{"compound": "NaLiTe", "space_group": "P4/nmm", "method": "a calculation of effective masses (r2SCAN on HSE06+D3's structure, without spin-orbit coupling)", "electron DOS mass [m0]": 0.47, "hole DOS mass [m0]": 3.16, "mean hole effective mass mh* [m0]": 1.36, "smallest splitting between the lowest and next conduction bands near the conduction band minimum [eV]": 0.00, "minimum directional electron effective mass [m0]": 0.39, "effective electron mass mn* in the direction of largest mass [m0]": 0.59}